First-principles data

Compound & Symmetry & Method & Result \\
\hline
AlFeCoO$_{4}$ & #76 & r2SCAN+U & mean Bader charge (Co) 1.39 e; mean Bader charge (Fe) 1.84 e; mean Bader charge (Al) 2.59 e; mean Bader charge (O) -1.45 e \\
Al$_{4}$ZnAg$_{7}$ & #12 & r²SCAN & mean Bader charge (Ag) -0.59 e; mean Bader charge (Zn) 0.20 e; mean Bader charge (Al) 0.98 e \\